Computed values

gaseous MnCp(OH), name: (cyclopentadienyl)(hydroxo)manganese
functional: ωB97M-V without VV10//ωB97X-D3(BJ)
net dipole moment: 1.64 D

Hf(NEt2)4 adsorbed on amorphous HfO2 with 6.7 OH per nm², coverage 0.42 per nm², intact
functional: r²SCAN+rVV10 in VASP
remark: not checked against measurements; one small patch, and a learned potential made the glass; at best metastable, as a reacted form is lower in r2SCAN+rVV10
adsorption energy (negative if bound): -1.53 eV

4H-SiC, B on the C site (B_C), 4H polytype, charge 0, spin 1/2, on the quasi-cubic site of C, about C1 symmetry, nucleus: C with 4 Si at 1.89 to 1.91 Å, 3.06 Å from the atom with the most spin, mean of 2 alike
functional: r²SCAN on HSE06 geometries
Voronoi atomic spin population ρ: 0.096 electrons

non-crystalline In–Ga–Zn oxide with [In]:[Ga]:[Zn] = 1:3:6, O atom (bonded to 2 Ga and 1 Zn at 1.86 to 1.99 Å), defect-free, quenched sample 3
functional: r²SCAN with semicore states
remark: such values missed their lab check; a learned potential made the glass
C_Q (e²qQ/h) of ¹⁷O: 5.65 MHz

Rh_2 cluster on α-cristobalite SiO2(101) functionalized with Cl at 4.9 per nm², lowest form found, unreacted with the surface
functional: rev-vdW-DF2
remark: the same calculation in r2SCAN+rVV10 missed its lab check; rests on an intact structure that is metastable against reacting with the surface; the flat form may be barely stable, or a saddle
Eb/n relative to isolated adatoms (positive = attractive): 0.55 eV
detachment energy of one atom to an isolated adatom: 1.11 eV
formation energy per metal atom (reference: bulk metal): 3.90 eV
average binding energy per atom of the supported cluster, free-atom reference (positive = bound): 2.21 eV

substrate-free ZrO2 film 8 cation layers thick, cut parallel to the (111) plane of the cubic Fm-3m crystal, bare, held to its symmetry
functional: r²SCAN on r²SCAN+rVV10 geometries
remark: not checked against measurements; keeps its phase only while its symmetry is held
surface formation energy (mean of both faces): 1.03 J/m^2
excess energy over the monoclinic bulk crystal (space group P21/c): 347.9 meV per cation
absolute difference in E_vac between the top and bottom surfaces: 0.00 eV

isolated neutral N–Ti atom pair, lowest electronic state found, spin-unrestricted
functional: scalar-relativistic LDA
remark: unlike r2SCAN's
number of spin-up minus spin-down electrons with the atoms 0.45 Å apart: 1
number of spin-up minus spin-down electrons with the atoms 0.8 Å apart: 1

wurtzite ZnO [P63mc], Er on Zn's site, charge +1
functional: DFT-r2SCAN
distance of the erbium atom from its nominal lattice position: 0.09 Å